rev-vdW-DF2 predicts that Ga2 Ge1 O6 Zn1 [P-3m1] has an a-axis lattice constant of 3.054 Å, a length of lattice vector c of 14.03 Å, a ρ of 5.472 g/cc and a ⟨d_NN⟩ of 1.903 Å.
MS1 predicts that Cu3 F8 Te1 [C222] has a calculated VBM–CBM gap of 0.00 eV.